Calculated properties

Ge4SSeTe2 [R3m] was studied in HSE06, where its calculated direct gap Eg,dir equals 0.974 eV.
Within HSE06, L12 Pd3Cu (remark: without LO-TO splitting) is found to have a highest Γ-point phonon frequency of 228 1/cm.